O₇PbSm₂Zr (space group No. 13) by r2SCAN meta-GGA -> volume 14.0 Å³/atom
Pd4Te (space group Fdd2) by r2SCAN meta-GGA -> volume 16.6 Å³/atom
CrNi₂P₄W (space group No. 59) by r2SCAN meta-GGA -> net moment 0.00 μB/atom
GeK₁₂S₁₂Zn₅ (space group No. 1) by HSE06 hybrid DFT -> volume 27.2 Å³/atom
C₄HfNNbTaTi₂ (space group No. 8) by r2SCAN meta-GGA -> energy of formation -1.06 eV/atom
RbSnBr3 (space group Pnma) by HSE06 hybrid DFT -> volume 37.8 Å³/atom
GaThO (space group Cmcm) by DFT (PBEsol) -> volume 18.6 Å³/atom
Li2TaO3 (space group Immm), (105) surface by r2SCAN meta-GGA -> surface energy 0.99 J/m2
gold(I) iodide (space group No. 154) by HSE06+D3 -> energy of formation 0.05 eV/atom; vs measured: AuI (P42/ncm): formation enthalpy = 0.2 kcal/mol (298 K)
Cs₂CuLiSeTe (space group No. 129) by r²SCAN+rVV10 -> energy of formation -1.00 eV/atom
Ba₂IP (space group No. 166) by HSE06 hybrid DFT -> calculated band gap 1.91 eV
As₅In₃O₁₂ (space group No. 217) by HSE06 hybrid DFT -> calculated band gap 3.71 eV